Calculations on a surface O atom (bonded to 4 Mg, and to Si of the adsorbate; 0.5 Å above the adsorbate-free surface's top heavy atom) beside reacted SiMe3Cl (split into C3H9Si (on O) and Cl (on Mg)) on bare MgO(100) (coverage 0.71 per nm²) with r²SCAN+rVV10 (remark: other products may be lower) yield a minimum bond distance r_min(O–Mg) of 2.26 angstrom, a largest bond length d(O–Mg) of 2.31 angstrom and an oxygen–silicon bond distance to the adsorbate of 1.69 angstrom.